{"compound": "Tc₂TaPa", "space_group": "Fm-3m", "method": "r²SCAN", "magnetic moment [μ_B/atom]": 0.00}
{"compound": "Mg₃₀Ba₅P₇", "space_group": "P4/mmm", "method": "r²SCAN", "magnetic moment [μ_B/atom]": 0.00}
{"compound": "NbCuS₂", "space_group": "Pnma", "method": "r²SCAN", "magnetic moment [μ_B/atom]": 0.00}
{"compound": "Pt₂KSi₂", "space_group": "I4/mmm", "method": "r²SCAN", "magnetic moment [μ_B/atom]": 0.00}
{"compound": "Au₃Rb₂Te₃", "space_group": "P-62m", "method": "r²SCAN+rVV10", "magnetic moment [μ_B/atom]": 0.00}
{"compound": "ZnBaO₂", "space_group": "P3₁21", "method": "PBE", "magnetic moment [μ_B/atom]": 0.00}
{"compound": "AuHgPS₄", "space_group": "C2", "method": "r²SCAN+D4", "magnetic moment [μ_B/atom]": 0.00}
{"compound": "GaNH₂Te", "space_group": "Cmc2₁", "method": "HSE06+D3", "magnetic moment [μ_B/atom]": 0.00}
{"compound": "BiCdCaBaAs", "space_group": "Cmc2₁", "method": "HSE06", "magnetic moment [μ_B/atom]": 0.00}
{"compound": "CeNi4Si", "space_group": "Cmmm", "method": "r²SCAN", "magnetic moment [μ_B/atom]": 0.00}
{"compound": "K2TeO3", "space_group": "P-3", "method": "r²SCAN", "magnetic moment [μ_B/atom]": 0.00}
{"compound": "ordered In₀.₇₅Al₀.₂₅Se", "space_group": "R3m", "method": "r²SCAN+rVV10", "magnetic moment [μ_B/atom]": 0.00}
{"compound": "PbBr₆", "space_group": "C2/m", "method": "r²SCAN", "magnetic moment [μ_B/atom]": 0.00}
{"compound": "Sc₂Se₃", "space_group": "Immm", "method": "r²SCAN", "magnetic moment [μ_B/atom]": 0.00}
{"compound": "Zn₃Sb₄O₆F₆", "space_group": "I-43m", "method": "r²SCAN", "magnetic moment [μ_B/atom]": 0.00}
{"compound": "CuPt₂Si", "space_group": "P4/mmm", "method": "r²SCAN", "magnetic moment [μ_B/atom]": 0.00}